With r²SCAN+rVV10, we obtain for α-PbO2-type TiO2 with 1 Be for Ti and 2 Ta for Ti in 8 formula units (lowest arrangement found, stress-free, space group P1) (remark: not checked against measurements; the α-PbO2-type cell is partly reconstructed; the α-PbO2-type cell's phonons weren't tested) a smallest unit cell dimension of 4.581 Å, an intermediate unit-cell length of 4.888 Å, a maximum lattice parameter of 5.593 Å, a volume per formula unit of 31.30 Å³ and a greatest distance of any atom from its ideal site of 1.30 Å. Calculations on the reaction Ru(tmm)(CO)3 → Ru(tmm)(CO)2* + CO (Ru(tmm)(CO)3 = tricarbonyl(trimethylenemethane)ruthenium) on Si(100)-(2×1):H with one H per dimer atom (1.18 nm² surface unit cell) with r²SCAN+rVV10 yield a Ru–C separation at the saddle point for the bond that breaks of 2.80 Å and a lower limit of the transition-state imaginary frequency of 118 cm-1. Calculations on amorphous oxide of indium, tin and zinc, metal atomic ratio 3:1:2 with DFT (r2SCAN) (remark: a learned potential made the glass; not checked against measurements) yield a mean Bader charge on In of 1.94 e, a mean Bader charge on Sn of 2.52 e, a mean Bader charge on Zn of 1.31 e and a mean Bader charge on O of -1.29 e. Calculations on HfCl4 adsorbed on a full inhibitor layer of acetic acid (bound by AcOH + OH* → C2H3O2* + H2O; 4.1 per nm²), less one molecule per cell, on amorphous MoO<sub>3</sub> surface bearing 4.1 OH groups per square nanometer, a model of the native oxide on Mo metal (supercell area 1.46 nm², p<sub>gas</sub> = 10 Pa) with transition-state theory on ωB97M-V//r²SCAN+rVV10 (remark: not checked against measurements; a better pose may have been missed; a structure isn't fully relaxed; one patch of a glass that a learned potential made; the reference layer relaxed to a lower form; with estimated vibrations) yield a log10 θ<sub>eq</sub> of the intact molecule at 250 °C, neglecting reactions of -2.4. With rev-vdW-DF2 on r²SCAN+rVV10 geometries, we obtain for the reaction Si-Si + HF → Si-F + H-Si of one molecule with one Si-Si bond in SiOₓ glass (x = 1.75, simulated as Si<sub>40</sub>O<sub>70</sub>) (representative site, bond length 2.32 Å, first shell of attacked Si: 3 O + 1 Si, first shell of leaving Si: 3 O + 1 Si at 104°, 114°, 115° to the bond) (remark: the same calculation in r2SCAN+rVV10 missed its lab check on reaction energies; the glass is a bond-switching model) a reaction energy relative to the gas-phase molecule and the pristine glass (negative = exothermic) of -0.67 eV. Calculations on an O atom (bonded to 1 In, 1 Ga and 1 Zn; 2.42 Å from the defect) at interstitial H (charge -1; as a hydroxyl; nearest metals Zn at 2.5 Å, In at 2.5 Å, In at 2.7 Å, Zn at 2.7 Å and Zn at 2.8 Å) in a-InGaZnO<sub>4</sub> (cooling rate 270 K/ps) with HSE06 on r²SCAN geometries (remark: such values missed their lab check; a learned potential made the glass; the structure isn't a minimum in HSE06; it may ionize in a larger cell; metals trap two of the electrons, and in HSE06 such forms are almost never as stable as charge +1; includes a lasting rearrangement of the glass) yield a ¹⁷O quadrupole coupling constant (C_Q) of 5.18 MHz. Calculations on the Ni adatom on Si-terminated fluorite NiSi2(111) (non-reconstructed surface, lowest-γ termination) with DFT (r2SCAN) (remark: this method missed its lab check on pure metals' adatoms; which defect holds an off-stoichiometry is unsure; a lower path may exist; this ideal face wouldn't be stable in equilibrium) yield a sum of formation and migration energies for diffusion, stoichiometric composition at 300 °C of 3.12 eV. Calculations on polar orthorhombic (Pca21) HfO<sub>2</sub> with Cd on 9.38% of the cation sites and compensating vacancies on 4.69% of the O sites (no applied stress, one SQS realization with cell contents Hf<sub>29</sub>Cd<sub>3</sub>O<sub>61</sub>) with r²SCAN+rVV10 (remark: not checked against measurements) yield an average high-frequency dielectric constant ε<sub>∞</sub> of 4.66. With LAK on r²SCAN geometries, we obtain for an O atom (of a hydroxyl; neighbours Zn at 2.02 Å (which has 3 O), Zn at 2.06 Å (5 O), In at 2.29 Å (5 O); H at 0.978 Å; 0.98 Å from the defect) at interstitial H (charge -1; as a hydroxyl; nearest metals Zn at 2.3 Å, Zn at 2.3 Å, Zn at 2.5 Å, In at 2.7 Å and In at 3.1 Å) in amorphous In-Ga-Zn oxide (In:Ga:Zn = 4:2:3) (remark: such values missed their lab check; a learned potential made the glass; it may ionize in a larger cell; metals trap two of the electrons, and in HSE06 such forms are almost never as stable as charge +1) a ¹⁷O quadrupole coupling constant (C_Q) of -5.45 MHz and an EFG asymmetry parameter η of 0.24. With DFT (LDA), we obtain for perovskite SrTiO<sub>3</sub>:Ba (3 Ba_Sr per 4 f.u.) (lowest arrangement found, (111) film at -2% biaxial strain, space group Pm, pseudocubic axes a ≤ b ≤ c, single domain at 0 K and fixed strain) (remark: the same calculation in r2SCAN+rVV10 missed its lab check; functionals disagree on how polar it is; for one orientation of the dopants; seems to include a switch that may be irreversible; the cell is polar, so this may be a frozen ferroelectric's response; omits the quantum motion that keeps real SrTiO3 non-polar) a large-signal out-of-plane permittivity over ±1 MV/cm of 303, an electric-field-induced polarisation at 1 MV/cm along the stiffer of the two film-normal directions of 12.47 μC cm⁻² and an energy-storage density W at 1 MV/cm normal to the film in the stiffer sense of 5.00 J/cm³. With scalar-relativistic Hartree-Fock, we obtain for the F–F pair (neutral atoms, isolated) (lowest-energy state found, with respect to the isolated atoms) (remark: not checked against measurements) an interaction energy at a separation of 1.3 Å of 1.471 eV. With PBEsol on r²SCAN geometries, we obtain for interstitially incorporated V in amorphous Ti<sub>37</sub>Al<sub>27</sub>C<sub>36</sub> (initially placed in the largest voids and relaxed, averaged over sites) (remark: not checked against measurements; a learned potential made the glass; the glass settled further at some sites) a solution energy referenced to bulk V of 0.17 eV. With DFT (r2SCAN), we obtain for a perfect crystal of CsCl-type IrAl (pulled normal to (111) at 0 K with the lateral lattice held and no shear, in its smallest cell, which allows no slip, tension positive) an axial stress at an applied strain of 18% of 34.7 GPa, an axial stress at an applied strain of 21% of 35.8 GPa, an axial stress at an applied strain of 24% of 36.4 GPa, an axial stress at an applied strain of 27% of 36.6 GPa, an axial stress at an applied strain of 28.5% of 36.6 GPa and an axial stress at an applied strain of 29.25% of 36.6 GPa. Calculations on an O atom (bonded to 2 In and 2 Zn; 2.69 Å from the defect) at an O vacancy holding one H (charge -1; as H on metal; the missing O was bonded to 4 In; nearest metals In at 1.9 Å, In at 2.1 Å, In at 2.3 Å, In at 2.6 Å and Zn at 3.1 Å) in amorphous oxide of In and Zn in the atomic ratio 1:1 with DFT (r2SCAN) (remark: such values missed their lab check; a learned potential made the glass; it may ionize in a larger cell; metals trap two of the electrons, and in HSE06 such forms are almost never as stable as charge +1) yield a ¹⁷O quadrupole coupling constant (C_Q) of -3.30 MHz and an EFG asymmetry parameter η of 0.61. With r²SCAN on r²SCAN+rVV10 geometries, we obtain for an F atom (bonded to Hf) of intact adsorbed HfF4 on adsorbate-free W (110) facet (surface concentration Γ = 0.88 nm⁻²) a Q<sub>Bader</sub> of F (ground state) of -0.69 e, a Bader charge of F with the core hole (hole charge included) of 0.02 e and an adsorbate's uptake of Bader electrons in response to core ionisation (overstates the charge transfer) of 0.73. With PBE0-D3(BJ)/SMD//B3LYP-D4, we obtain for the aqueous reaction HF + Si(NH2)3(NHSiH3) → NH3 + SiF(NH2)2(NHSiH3) (undissociated molecules at 1 mol/L in pure water, no explicit solvent) (remark: checked against only a few measurements; the continuum hydrates HF too weakly) a ΔG<sub>rxn</sub> at 25 °C of -90.0 kJ/mol. Calculations on a neutral missing carbon atom in HfC [Fm-3m] with optB86b-vdW on r²SCAN geometries (remark: not checked against measurements) yield an E<sub>f</sub> (diamond reference) of 1.42 eV. Calculations on Pt migration by the vacancy mechanism in TaSi2 [P6222] (on Ta's site, paired with a vacancy of Ta) with DFT (r2SCAN) (remark: not checked against measurements; an upper bound; activation energies built on it missed their lab check) yield an energy barrier for migration parallel to [001] of 5.80 eV, an upper limit on the migration energy for diffusion in all three dimensions of 6.18 eV and a maximum saddle-point energy of the dopant-moving jumps, with the lowest dopant–vacancy pair as zero of 1.91 eV. With scalar-relativistic PBE0, we obtain for a two-atom system of uncharged As and Sr in free space (lowest-energy state found, classical scattering from the repulsive branch, as a function of c.m. collision energy) (remark: not checked against measurements) a diffusion cross-section Q⁽¹⁾ at E = 100 eV of 4.58 Å², a diffusion cross-section Q⁽¹⁾ at E = 300 eV of 2.76 Å², a diffusion cross-section Q⁽¹⁾ at E = 1000 eV of 1.46 Å² and a diffusion cross-section Q⁽¹⁾ at E = 3000 eV of 0.770 Å². Calculations on the gas-phase dissociative ionization e⁻ + Ru(acac)2(CO)2 → Ru(acac)(CO)2 + acac⁺ (rearranged) + 2 e⁻ (acac: acetylacetonato) with r²SCAN-D4//ωB97X-D3(BJ) (remark: not checked against measurements) yield a 0 K thermochemical threshold energy of 11.70 eV. With DFT (r2SCAN), we obtain for C on Al's site next to interstitial H in α-Al2O3 [R-3c] (charge 0, C3 symmetry, local vibrational mode: the 2nd highest of 4, a bend or wag of H across its bond to C, 2-fold degenerate) a fractional contribution of the defect's hydrogen atom to the kinetic energy of the mode of 0.92, a modal KE fraction (O neighbour, 1.44 Å from defect C) of 0.02, a kinetic energy distribution (KED) fraction for the more strongly contributing of 2 O atoms located 1.45 Å from the defect C of 0.02 and a KE(O)/KE(mode) for O at 1.45 Å from defect C (lower ratio of 2 such atoms) of 0.02. Calculations on one Ar atom in SiO<sub>2</sub> glass with six Si atoms per OH group (represented by Si<sub>36</sub>O<sub>75</sub>H<sub>6</sub>) (diffusion bottleneck in one simulation cell, ring of 11 Si + 11 O, center 1.51 Å from the nearest unperturbed host atom, closest contact d(Ar–H) = 2.49 Å) with r²SCAN+rVV10 (remark: the glass is a bond-switching model) yield a distance covered in the barrier-crossing hop of 3.5 Å, a maximum displacement of any glass atom between the initial and final states of the hop of 0.8 Å, an energy barrier for that single jump from its higher-energy side at coarser settings of 0.53 eV and a hopping barrier for that one jump from its deeper minimum, using coarser settings of 1.00 eV. With DFT (r2SCAN), we obtain for Pca21-phase ZrO<sub>2</sub> doped with 6.25% Y and 3.12% Ce (cation-site basis) and containing 1.56% compensating O vacancies (O-site basis) (unstressed, one Zr<sub>29</sub>Y<sub>2</sub>CeO<sub>63</sub> SQS, uniform polarization inversion, SA-type oxygen displacement across the cation planes, Pbcm structure on the path) (remark: not checked against measurements) a ferroelectric switching barrier of 142.8 meV per formula unit, an energy offset of the reversed-polarization state from the starting state, without dopant migration of 13.3 meV per formula unit and a ferroelectric polarization P<sub>s</sub> along c, half of the total reversal 2P_s of 69.4 μC cm⁻². Calculations on nickel at an interstitial site in monoclinic HfO<sub>2</sub> with hybrid DFT (HSE06) yield a Ni–O nearest-neighbour bond length for charge +3 of 1.82 Å, a Ni–O nearest-neighbour bond length for charge +2 of 1.85 Å, a Ni–O nearest-neighbour bond length for charge +1 of 1.98 Å and a Ni–O nearest-neighbour bond length for charge 0 of 1.87 Å.